* Mo2WTa (space group Fm-3m): LDA near-Fermi-level density of states (DOS, window half-width ≈ 0.2 eV) 0.450 states/eV per atom, Fermi velocity averaged over the Fermi surface 7.078 10⁵ m/s
* PbSi2CGe2 (space group P3m1), +1.6% biaxial strain in the (0001) plane: rVV10 near-Fermi-level density of states (DOS, window half-width ≈ 0.2 eV) 0.250 states/eV per atom, strain-induced change in total energy 4.813 meV per atom, average in-plane normal stress (+ tensile, − compressive) 2.518 GPa
* TiHfN (space group Cmmm), +3% biaxial strain in (001), no Poisson relaxation: rVV10 near-Fermi-level density of states (DOS, window half-width ≈ 0.2 eV) 0.473 states/eV per atom
* ordered Hf0.5Zr0.5Zn3 (space group I4mm): GGA-PBEsol near-Fermi-level density of states (DOS, window half-width ≈ 0.2 eV) 0.341 states/eV per atom